Calculated properties

Compound, Space group, Functional, Magnetization M [μB/atom]
K3AlSe3, P2_1/c, r2SCAN meta-GGA, 0.0
Cs2Pt3Se4, Fmmm, r2SCAN+rVV10, 0.0